Computed values

gaseous Sb(NH2), name: amidoantimony by ωB97M-V//ωB97X-D3(BJ) (remark: a ground state's spin is unsure) -> E(cation//cation) − E(cation//neutral) -0.27 eV, energy of the optimised anion relative to the vertically formed anion -0.05 eV
gaseous SiH3(OtBu), name: (tert-butoxy)silane by ωB97M-V//ωB97X-D3(BJ) -> E(cation//cation) − E(cation//neutral) -0.53 eV
gaseous CF3CH2CH3, name: 1,1,1-trifluoropropane by ωB97M-V//ωB97X-D3(BJ) -> E(cation//cation) − E(cation//neutral) -1.23 eV
gaseous TeS, name: tellurium monosulfide by ωB97M-V//ωB97X-D3(BJ) -> E(cation//cation) − E(cation//neutral) -0.05 eV, energy of the optimised anion relative to the vertically formed anion -0.14 eV
gaseous H2NO, name: aminoxyl radical by ωB97M-V//ωB97X-D3(BJ) -> E(cation//cation) − E(cation//neutral) -0.50 eV
gaseous MoCl4(NH2), name: amidotetrachloromolybdenum by ωB97M-V//ωB97X-D3(BJ) -> E(cation//cation) − E(cation//neutral) -0.20 eV, energy of the optimised anion relative to the vertically formed anion -0.32 eV
gaseous PO2H, name: hydridodioxophosphorus by ωB97M-V//ωB97X-D3(BJ) -> E(cation//cation) − E(cation//neutral) -0.46 eV
gaseous GeHFCl, name: chlorofluorogermyl radical by ωB97M-V//ωB97X-D3(BJ) -> E(cation//cation) − E(cation//neutral) -1.19 eV, energy of the optimised anion relative to the vertically formed anion -0.80 eV
gaseous Hf(OMe)3, name: trimethoxohafnium by ωB97M-V//ωB97X-D3(BJ) -> E(cation//cation) − E(cation//neutral) -0.29 eV, energy of the optimised anion relative to the vertically formed anion 0.00 eV
gaseous LaCl3(OH2), name: aquatrichlorolanthanum by ωB97M-V//ωB97X-D3(BJ) -> E(cation//cation) − E(cation//neutral) -1.21 eV, energy of the optimised anion relative to the vertically formed anion -0.41 eV
gaseous ZnMe(NEtMe), name: (ethylmethylamido)(methyl)zinc by ωB97M-V//ωB97X-D3(BJ) -> E(cation//cation) − E(cation//neutral) -0.18 eV
gaseous LuI, name: lutetium monoiodide by ωB97M-V//ωB97X-D3(BJ) -> E(cation//cation) − E(cation//neutral) 0.01 eV
gaseous AlMe3(PH3), name: trimethyl(phosphine)aluminium by ωB97M-V//ωB97X-D3(BJ) -> E(cation//cation) − E(cation//neutral) -0.95 eV
gaseous CaCl, name: calcium monochloride by ωB97M-V//ωB97X-D3(BJ) -> E(cation//cation) − E(cation//neutral) -0.05 eV, energy of the optimised anion relative to the vertically formed anion -0.06 eV
gaseous Sn(acac)2, name: bis(acetylacetonato)tin by ωB97M-V//ωB97X-D3(BJ) -> E(cation//cation) − E(cation//neutral) -0.91 eV
gaseous PhCHO, name: benzaldehyde by ωB97M-V//ωB97X-D3(BJ) -> E(cation//cation) − E(cation//neutral) -0.16 eV, energy of the optimised anion relative to the vertically formed anion -0.19 eV
gaseous SiF3(NCO), name: trifluoro(isocyanato)silane by ωB97M-V//ωB97X-D3(BJ) -> E(cation//cation) − E(cation//neutral) -0.52 eV
gaseous ReBr4, name: rhenium tetrabromide by ωB97M-V//ωB97X-D3(BJ) -> E(cation//cation) − E(cation//neutral) -0.51 eV, energy of the optimised anion relative to the vertically formed anion -1.10 eV
gaseous RuF3, name: ruthenium trifluoride by ωB97M-V//ωB97X-D3(BJ) (remark: a ground state's spin is unsure) -> E(cation//cation) − E(cation//neutral) -0.32 eV
gaseous ZnEt(OMe), name: ethyl(methoxo)zinc by ωB97M-V//ωB97X-D3(BJ) -> E(cation//cation) − E(cation//neutral) -0.36 eV
gaseous IrF3(OH), name: trifluoro(hydroxo)iridium by ωB97M-V//ωB97X-D3(BJ) (remark: a ground state's spin is unsure; spin-contaminated) -> E(cation//cation) − E(cation//neutral) -0.49 eV
gaseous SiF2(OH), name: difluoro(hydroxo)silicon by ωB97M-V//ωB97X-D3(BJ) -> E(cation//cation) − E(cation//neutral) -1.52 eV, energy of the optimised anion relative to the vertically formed anion -0.78 eV
gaseous LaCl2(NMe2), name: dichloro(dimethylamido)lanthanum by ωB97M-V//ωB97X-D3(BJ) -> E(cation//cation) − E(cation//neutral) -0.75 eV, energy of the optimised anion relative to the vertically formed anion -0.08 eV
gaseous NbF5, name: niobium pentafluoride by ωB97M-V//ωB97X-D3(BJ) -> E(cation//cation) − E(cation//neutral) -1.83 eV, energy of the optimised anion relative to the vertically formed anion -0.72 eV
gaseous OF, name: oxygen monofluoride by ωB97M-V//ωB97X-D3(BJ) -> E(cation//cation) − E(cation//neutral) -0.35 eV, energy of the optimised anion relative to the vertically formed anion -0.41 eV
gaseous SiH3(OAc), name: (acetato)silane by ωB97M-V//ωB97X-D3(BJ) -> energy change of the cation on relaxation from the neutral geometry (cation consists of weakly bound fragments) -0.65 eV
gaseous AlH3(NCMe), name: (acetonitrile)trihydridoaluminium by ωB97M-V//ωB97X-D3(BJ) -> E(cation//cation) − E(cation//neutral) -1.10 eV
gaseous hmds, name: bis(trimethylsilyl)aminyl radical by ωB97M-V//ωB97X-D3(BJ) -> energy change of the cation on relaxation from the neutral geometry (with rearrangement) -3.22 eV, energy of the optimised anion relative to the vertically formed anion -0.54 eV
gaseous GaMe2(NEtMe), name: (ethylmethylamido)dimethylgallium by ωB97M-V//ωB97X-D3(BJ) -> E(cation//cation) − E(cation//neutral) -0.44 eV
gaseous AlMe3(SMe2), name: (dimethyl sulfide)trimethylaluminium by ωB97M-V//ωB97X-D3(BJ) -> E(cation//cation) − E(cation//neutral) -0.99 eV
gaseous NiCl2(NMe3), name: dichloro(trimethylamine)nickel by ωB97M-V//ωB97X-D3(BJ) (remark: spin-contaminated) -> energy change of the cation on relaxation from the neutral geometry (cation consists of weakly bound fragments) -0.89 eV
gaseous AlH(NMe2), name: (dimethylamido)hydridoaluminium by ωB97M-V//ωB97X-D3(BJ) -> E(cation//cation) − E(cation//neutral) -0.90 eV, energy of the optimised anion relative to the vertically formed anion -0.35 eV